Calculated properties

Within r2SCAN, hexagonal Ti$_2$Fe$_3$Ge in P6$_3$/mmc is found to have a largest atomic moment of 2.27 μB, a magnetisation of 0.60 T and a size of the spin polarisation at Fermi level of 34 %.